ordered Sc0.5In0.25Ga0.25N (space group P3m1), +1.6% strain applied along the [0001] axis | r2SCAN | lattice constant a 3.446 Å | cell length c 10.94 Å | crystal density 4.877 g/cc | average nearest-neighbour interatomic distance 2.058 Å | minimum distance from In to its nearest neighbors 2.134 Å | distance from In to its farthest first-shell neighbor 2.213 Å